First-principles data

We ran r2SCAN+U on Ba2Sr6Cu5Co3O24 (space group P2) and found that its mean Ba Bader volume is 19.4 Å³, its mean Sr Bader volume is 15.1 Å³, its mean Cu Bader volume is 7.2 Å³, its mean Co Bader volume is 6.8 Å³ and its mean O Bader volume is 11.5 Å³. We ran DFT (r2SCAN) on Au12In5Si2 (space group C2/m) and found that its mean Au Bader volume is 21.5 Å³, its mean In Bader volume is 17.8 Å³ and its mean Si Bader volume is 11.6 Å³. When La5AuSe4 (space group Immm) is calculated with r2SCAN+rVV10, the mean La Bader volume is 23.4 Å³, the mean Au Bader volume is 37.0 Å³ and the mean Se Bader volume is 33.0 Å³. We ran r2SCAN+rVV10 on C16H8Br6IS12 (space group P-1) and found that its mean C Bader volume is 9.6 Å³, its mean H Bader volume is 5.8 Å³, its mean S Bader volume is 23.5 Å³, its mean I Bader volume is 41.0 Å³ and its mean Br Bader volume is 33.6 Å³. We ran DFT (r2SCAN) on Hf3NbAl8 (space group R3m) and found that its mean Hf Bader volume is 17.1 Å³, its mean Nb Bader volume is 19.8 Å³ and its mean Al Bader volume is 16.2 Å³. When La3AuC (space group C2/m) is calculated with DFT (r2SCAN), the mean La Bader volume is 27.9 Å³, the mean Au Bader volume is 33.5 Å³ and the mean C Bader volume is 18.8 Å³. When K4Ac3PaSe8 (space group R-3m) is calculated with r2SCAN+rVV10, the mean K Bader volume is 22.0 Å³, the mean Ac Bader volume is 26.2 Å³, the mean Pa Bader volume is 23.5 Å³ and the mean Se Bader volume is 42.1 Å³. We ran DFT (r2SCAN) on DyPt2In (space group P63/mmc) and found that its mean Dy Bader volume is 15.7 Å³, its mean Pt Bader volume is 23.4 Å³ and its mean In Bader volume is 17.8 Å³. We ran r2SCAN+U on T′-Sm2CuO4 (space group I4/mmm) and found that its mean Sm Bader volume is 14.8 Å³, its mean Cu Bader volume is 11.7 Å³ and its mean O Bader volume is 12.6 Å³. When Sr2PdGa2 (space group C2/m) is calculated with DFT (r2SCAN), the mean Sr Bader volume is 21.4 Å³, the mean Pd Bader volume is 28.0 Å³ and the mean Ga Bader volume is 30.1 Å³. We ran DFT (r2SCAN) on Sc3RhIn3Si2 (space group P-62m) and found that its mean Sc Bader volume is 12.2 Å³, its mean Rh Bader volume is 22.5 Å³, its mean In Bader volume is 20.9 Å³ and its mean Si Bader volume is 26.1 Å³. We ran DFT (r2SCAN) on LiAgRhCl6 (space group P-31c) and found that its mean Li Bader volume is 3.4 Å³, its mean Ag Bader volume is 18.1 Å³, its mean Rh Bader volume is 12.9 Å³ and its mean Cl Bader volume is 25.9 Å³. We ran r2SCAN+rVV10 on C10H22Cl4N2Pd (space group P21/c) and found that its mean N Bader volume is 10.3 Å³, its mean H Bader volume is 5.8 Å³, its mean Pd Bader volume is 19.8 Å³, its mean C Bader volume is 7.9 Å³ and its mean Cl Bader volume is 28.9 Å³. When K(HF)(H2PO4) (space group P21/c) is calculated with DFT (r2SCAN), the mean K Bader volume is 19.9 Å³, the mean H Bader volume is 1.2 Å³, the mean P Bader volume is 2.9 Å³, the mean O Bader volume is 18.0 Å³ and the mean F Bader volume is 18.6 Å³. When NbRuAs (space group Pnma) is calculated with DFT (r2SCAN), the mean Nb Bader volume is 14.1 Å³, the mean Ru Bader volume is 16.0 Å³ and the mean As Bader volume is 15.8 Å³. When Cs2Pa3PuO12 (space group R-3m) is calculated with DFT (r2SCAN), the mean Cs Bader volume is 42.5 Å³, the mean Pa Bader volume is 15.9 Å³, the mean Pu Bader volume is 13.0 Å³ and the mean O Bader volume is 17.6 Å³. When Cs2Li2SiO4 (space group P-1) is calculated with DFT (r2SCAN), the mean Cs Bader volume is 32.1 Å³, the mean Li Bader volume is 3.0 Å³, the mean Si Bader volume is 2.9 Å³ and the mean O Bader volume is 17.6 Å³. When rhombohedral KIO3 is calculated with DFT (r2SCAN), the mean K Bader volume is 20.9 Å³, the mean I Bader volume is 15.4 Å³ and the mean O Bader volume is 17.7 Å³. When BaP6N12H4 (space group Fmm2) is calculated with DFT (r2SCAN), the mean Ba Bader volume is 25.0 Å³, the mean P Bader volume is 3.4 Å³, the mean N Bader volume is 16.6 Å³ and the mean H Bader volume is 3.2 Å³. We ran DFT (r2SCAN) on Y5Ru19P12 (space group P-62m) and found that its mean Y Bader volume is 13.9 Å³, its mean Ru Bader volume is 15.6 Å³ and its mean P Bader volume is 13.8 Å³. When Pd14AuZn (space group Amm2) is calculated with DFT (r2SCAN), the mean Pd Bader volume is 15.1 Å³, the mean Au Bader volume is 17.2 Å³ and the mean Zn Bader volume is 11.1 Å³. We ran DFT (r2SCAN) on La4MgGa2 (space group R-3m) and found that its mean La Bader volume is 29.4 Å³, its mean Mg Bader volume is 18.4 Å³ and its mean Ga Bader volume is 36.7 Å³. We ran r2SCAN+rVV10 on C4H12CuN8 (space group P-1) and found that its mean Cu Bader volume is 10.1 Å³, its mean C Bader volume is 8.1 Å³, its mean N Bader volume is 12.9 Å³ and its mean H Bader volume is 5.7 Å³. We ran r2SCAN+rVV10 on C16H2Br2F10N4 (space group P-1) and found that its mean C Bader volume is 7.2 Å³, its mean H Bader volume is 6.1 Å³, its mean N Bader volume is 15.6 Å³, its mean Br Bader volume is 33.5 Å³ and its mean F Bader volume is 14.5 Å³. We ran r2SCAN+rVV10 on SiAsTe3 (space group R-3) and found that its mean Si Bader volume is 16.3 Å³, its mean As Bader volume is 20.7 Å³ and its mean Te Bader volume is 37.2 Å³. We ran DFT (r2SCAN) on In9Ga2Bi (space group P4/mmm) and found that its mean In Bader volume is 25.5 Å³, its mean Ga Bader volume is 22.9 Å³ and its mean Bi Bader volume is 32.0 Å³. We ran DFT (r2SCAN) on Hf3Rh4Cu (space group Pmmm) and found that its mean Hf Bader volume is 12.6 Å³, its mean Rh Bader volume is 19.3 Å³ and its mean Cu Bader volume is 12.6 Å³. When Ni3Rh2Se8 (space group C2/m) is calculated with DFT (r2SCAN), the mean Ni Bader volume is 10.6 Å³, the mean Rh Bader volume is 15.9 Å³ and the mean Se Bader volume is 22.1 Å³. We ran DFT (r2SCAN) on FePt2Cu (space group Pmmm) and found that its mean Fe Bader volume is 9.7 Å³, its mean Pt Bader volume is 17.4 Å³ and its mean Cu Bader volume is 10.2 Å³. When Ba2MgPd3As4 (space group P-4m2) is calculated with DFT (r2SCAN), the mean Ba Bader volume is 25.0 Å³, the mean Mg Bader volume is 6.7 Å³, the mean Pd Bader volume is 20.8 Å³ and the mean As Bader volume is 24.7 Å³. We ran DFT (r2SCAN) on ThCr2Si2-type BaZn2As2 and found that its mean Ba Bader volume is 27.4 Å³, its mean Zn Bader volume is 14.5 Å³ and its mean As Bader volume is 29.5 Å³. We ran r2SCAN+rVV10 on C32H30N6O6V2 (space group P-1) and found that its mean N Bader volume is 11.0 Å³, its mean H Bader volume is 6.4 Å³, its mean V Bader volume is 6.9 Å³, its mean C Bader volume is 9.8 Å³ and its mean O Bader volume is 15.7 Å³.